Calculated properties

## Ga$_2$AlP$_2$Sb (space group Cm), +2% biaxial strain parallel to (100), zero out-of-plane strain
DFT (r2SCAN) results
remark: without LO-TO splitting
top zone-centre optical mode: 408 cm-1

## Ba2InO3Br (space group P4/nmm)
r2SCAN+D3(BJ) results
static relative permittivity: 18.8

## intermetallic V$_5$Ni (space group P2/m), (001) biaxial strain, ε = +1.5%
HISS results
cell volume per atom: 12.6 Å3/atom

## copper tungsten arsenide Cu$_3$WAs$_2$ (space group P$\bar{4}$m2)
DFT (r2SCAN) results
density: 9.890 g cm⁻³
⟨d$_{NN}$⟩: 2.471 Å
a-axis lattice constant: 3.810 Å
c: 6.065 Å
average of the 12 shortest interatomic distances from the W site: 2.658 Å

## SiGe (space group R-3m)
DFT (LDA) results
lowest optical phonon frequency at Γ (imaginary shown as negative): 58.67 cm-1

## Sr$_3$SeTe$_2$ (space group C2/m)
DFT (r2SCAN) results
a-axis lattice constant: 8.027 Å
lattice constant b: 4.636 Å
c: 11.39 Å
density: 4.679 g cm⁻³
⟨d$_{NN}$⟩: 3.260 Å
average distance d$_{avg}$ from Se to the 6 nearest atoms: 3.196 Å

## zirconium hafnium niobium selenide Zr$_2$HfNbSe$_8$ (space group C2/m)
optB88-vdW results
computed E$_g$: 0.00 eV

## In$_4$PAsSb$_2$ (space group I$\bar{4}$2m)
TASK results
electron band mass: 0.03 m₀

## niobium ruthenium germanide NbRu$_2$Ge (space group Fm$\bar{3}$m)
DFT (r2SCAN) results
density: 10.43 g cm⁻³
⟨d$_{NN}$⟩: 2.669 Å
a-axis lattice constant: 6.164 Å
average of the 8 shortest interatomic distances from the Nb site: 2.669 Å

## Mo$_8$SiGe$_3$ (space group P422)
PET-MAD-S 1.6 (machine-learned potential) results
transverse elastic wave velocity in the polycrystal: 3.243 km/s
elastic-constant Debye temperature T$_D$: 436.9 K

## rock-salt InAs (space group Fm-3m), +1% biaxial strain in the (001) plane
AM05 results
density of states within about 0.2 eV of the Fermi energy: 0.592 states/eV per atom
Fermi-surface average of v$_F$: 8.181 10⁵ m/s

## Ca2NiPtGa (space group Imm2), at 1.5 GPa
DFT-PBEsol results
cell volume per atom: 19.3 Å3/atom

## InAl3AsSb3 (space group Cm)
DFT-PBEsol results
directionally averaged hole effective mass (harmonic mean): 0.133 m₀
polycrystalline shear modulus in the Voigt-Reuss-Hill approximation: 28.24 GPa
VRH Young's modulus: 72.12 GPa
Poisson's ratio ν$_H$ in the Hill approximation: 0.277
empirical Vickers hardness estimate: 4.264 GPa

## intermetallic SrPt$_2$Ag$_3$ (space group P6/mmm)
r2SCAN+SOC results
density of states within about 0.2 eV of the Fermi energy: 0.335 states/eV per atom

## intermetallic HfZrPd$_2$ (space group Pmmm)
DFT (LDA) results
density of states within about 0.2 eV of the Fermi energy: 0.880 states/eV per atom
Fermi-surface average of v$_F$: 4.234 10⁵ m/s

## zinc-blende aluminium phosphide, +3% [110]/[001] shear strain
HISS results
computed E$_g$: 2.47 eV
expt.: unstrained AlP (F-43m): band gap = 2.45 eV (300 K, indirect)